Computed values

Q: What does r²SCAN give for an ordered alloy formed by replacing 1 out of every 8 Si atoms with Ge in Si in Fd$\bar{3}$m (charge-neutral Si$_{7}$Ge cell with P$\bar{4}$3m symmetry, under [111] uniaxial tensile stress, remaining stresses zero)?
A: The distance between the Si-Si neighbours that the load stretches most (at 0% tensile strain) is 2.359 Å, the distance between the Si-Si neighbours that the load stretches most (at 1% tensile strain) is 2.374 Å, the distance between the Si-Si neighbours that the load stretches most (at 2.5% tensile strain) is 2.397 Å, the distance between the Si-Si neighbours that the load stretches most (at 5% tensile strain) is 2.441 Å, the distance between the Si-Si neighbours that the load stretches most (at 7.5% tensile strain) is 2.490 Å and the distance between the Si-Si neighbours that the load stretches most (at 10% tensile strain) is 2.545 Å.